When BAs (boron arsenide) (space group F$\bar{4}$3m, No. 216) (sheared along [11$\bar{2}$] on (111), cell otherwise free to relax) is calculated with PBEsol, the true stress in shear at 42% strain is 18.4 GPa, the true stress in shear at 45.5% strain is 18.4 GPa, the true stress in shear at 49% strain is 18.5 GPa, the true stress in shear at 52.5% strain is 18.3 GPa and the true stress in shear at 56% strain is 18.0 GPa.
When A15 trimolybdenum silicide (space group Pm$\bar{3}$n, No. 223) is calculated with PBEsol (remark: not checked against measurements), the G/A (ballistic) across (001) is 0.800 ×10¹⁵ S/m², the G/A (ballistic) across (110) is 0.767 ×10¹⁵ S/m², the G/A (ballistic) across (111) is 0.767 ×10¹⁵ S/m² and the mean ballistic G/A, averaged over all planes is 0.781 ×10¹⁵ S/m².
When water attack on Si(OH)$_3$-H with Si–H bond rupture in aqueous media (+3 explicit H2O, pure H2O, associative) is calculated with LC-ωPBE-D3(BJ)/SMD//B3LYP-D4 (remark: this method missed its lab check), the maximum Gibbs energy rise from the reactants or any minimum to a later transition state at 25 °C is 105.9 kJ mol⁻¹ and the base-10 logarithm of the per-bond Eyring rate (s⁻¹) in neat water at 25 °C is -5.8.
We ran transition-state theory on ωB97M-V//r²SCAN+rVV10 on the reaction [C2H3O2]* + Hf(MeCp)2Me(OMe) → Me* + [C2H3O2]Hf(MeCp)2(OMe)* (Hf(MeCp)2Me(OMe) = methoxo(methyl)bis(methylcyclopentadienyl)hafnium) at a full inhibitor layer of acetic acid (bound by AcOH + OH* → C2H3O2* + H2O; 6.7 per nm²), less one molecule per cell, on a-HfO$_2$ slab with 6.7 surface OH per nm² (A = 1.19 nm², P = 10 Pa) (remark: not checked against measurements; one patch of a glass that a learned potential made; with estimated vibrations) and found that its log k (base 10, k in s⁻¹) for the surface reaction from the adsorbed state at 250 °C is -5.4.
When the polar Pca2₁ phase of Hf$_{0.5}$Zr$_{0.5}$O$_2$ with 12.5 cat.% Bi and compensating vacancies on 3.12% of O sites (fully relaxed at zero stress, one Hf$_{14}$Zr$_{14}$Bi$_4$O$_{62}$ special quasirandom structure, uniform switching path that exchanges the polar and spacer layers) is calculated with PBEsol (remark: not checked against measurements), the polarization reversal barrier is 29.5 meV per formula unit, the total energy change on polarization reversal with the dopant configuration frozen is 20.6 meV per formula unit and the switched charge density along c divided by two (P$_s$) is 40.4 μC/cm².
When the reaction SnCl4 → SnCl3* + Cl* on a-Al$_2$O$_3$ slab with 7.2 surface OH per nm² (A = 1.11 nm², P = 10 Pa) is calculated with transition-state theory on ωB97M-V//r²SCAN+rVV10 (remark: r2SCAN+rVV10 missed its lab check on sticking probabilities; one patch of a glass that a learned potential made; other bonds change too; the slab has a lower form; with estimated vibrations), the log k (base 10, k in s⁻¹) for the surface reaction from the adsorbed state at 250 °C is 5.8.
When the carbon-depositing step CCHCHC(C)CC* → CCHCHC(C)C* + C* on the (211) face of iridium is calculated with RPBE//rev-vdW-DF2 (remark: not checked against measurements), the energy of reaction with all species adsorbed separately is -0.19 eV.
When interstitial N (N$_{\mathrm{i}}$) diffusion in ordered Hf$_{0.5}$Zr$_{0.5}$O$_2$ (space group Pc, No. 7) (an ordered alloy, path: the lowest for long-range travel along one line, charge +3) is calculated with HSE06 (remark: a rival form or path lies close; not checked against measurements), the migration volume (positive if pressure raises the barrier) is 1.1 Å^3, the strain derivative of the migration barrier for biaxial strain in the (001) plane (tensile positive) is 37 meV/% and the strain sensitivity of the diffusion (migration) barrier, ∂E$_m$/∂ε, uniaxial stress along [100], tension positive is -73 meV/%.
When B on Ge's site next to interstitial H in zinc-blende SiGe (space group F-43m) (an ordered alloy, charge -1, spin 1/2, about C3v symmetry, nucleus: Ge with 4 Si at 2.40 to 2.41 Å, 5.87 Å from the atom with the most spin, mean of 3 alike) is calculated with HSE06 (remark: this charge is never the stable one; probably depends on the cell's size; the isotropic part lacks core polarization), the a$_{iso}$(⁷³Ge) is -21.7 MHz and the b(⁷³Ge) (hyperfine tensor with A∥ = a + 2b) is -0.51 MHz.
We ran PBEsol on rescaled r²SCAN geometries on O migration by the interstitial mechanism in TiB2 (space group P6/mmm) (remark: not checked against measurements) and found that its migration energy for three-dimensional diffusion excluding zero-point energy is 1.11 eV and its migration energy E$_m$ for three-dimensional diffusion including r2SCAN ZPE is 1.08 eV.
When CuAuSn (space group I4/mmm, No. 139) is calculated with r²SCAN + Boltzmann transport (remark: this method missed its lab check), the a-axis phonon-limited resistivity at 295 K is 9.21 μΩ-cm, the electrical resistivity due to phonon scattering at 295 K, current along c is 15.3 μΩ-cm and the average electrical resistivity over crystal directions at 295 K, phonon scattering only is 10.6 μΩ-cm.
When 2D GeS (monolayer, SnS prototype) (at +4% strain along the armchair axis with the other axis held, uniform polarization reversal at fixed lattice, s is the path length over all atoms) is calculated with r²SCAN+rVV10 (remark: not checked against measurements), the total energy at path coordinate s = 0.22 Å referenced to the starting point is 87.7 meV per 4-atom cell, the total energy at path coordinate s = 0.49 Å referenced to the starting point is 436.3 meV per 4-atom cell, the total energy at path coordinate s = 0.82 Å referenced to the starting point is 740.9 meV per 4-atom cell, the total energy at path coordinate s = 1.38 Å referenced to the starting point is 299.8 meV per 4-atom cell and the total energy at path coordinate s = 1.79 Å referenced to the starting point is 255.9 meV per 4-atom cell.
We ran transition-state theory on r²SCAN+rVV10 on the reaction Si-O + H2O → Si-OH + H-O of one molecule with one Si-O bond in vitreous HfSiO$_4$ (for cleavage of an individual 1.59 Å Si–O bond chosen for a low-lying transition state, target Si bearing 4 O, departing O shared by 1 Si and 1 Hf, bridging angle 117°) (remark: not checked against measurements; a learned potential made the glass; other bonds change too; may be several orders of magnitude too high; the search is unsure in glasses with a metal; includes the molecule's move from another atom, where it may react more easily; the attacked bond doesn't fully break; no tunnelling or back reaction) and found that its log₁₀ of the elementary-step rate constant in s⁻¹ once the molecule has reached the bond, at 25 °C is -10.1.
We ran HSE06-D3(BJ)//r²SCAN+rVV10 on the etch reaction GaF3(s) + 2 CH4(g) → GaF(CH3)2(g) + 2 HF(g) of bulk solid phase of GaF$_3$ (space group R-3c) (remark: only r2SCAN+rVV10 has a lab check's verdict) and found that its overall reaction energy, normalized per atom removed is 3.95 eV.
When gaseous GaFBr (name: bromofluorogallium) is calculated with CCSD(T)//ωB97X-D3(BJ) (remark: not checked against measurements), the first vertical ionization energy is 9.47 eV, the adiabatic IP is 8.40 eV, the EA_vert is 2.52 eV, the adiabatic electron affinity (EA_a) is 3.07 eV and the vertical photodetachment energy of the anion is 3.61 eV.
When the gas-phase reaction PtMe2(tmeda) → PtMe2 + tmeda (tmeda: tetramethylethylenediamine) is calculated with a collision-limit estimate on PBE0-D3(BJ) (remark: not checked against measurements), the upper bound on log10(k∞/s⁻¹) at 200 °C is -1.9, the upper bound on log10(k∞/s⁻¹) at 300 °C is 1.9 and the upper bound on log10(k∞/s⁻¹) at 400 °C is 4.6.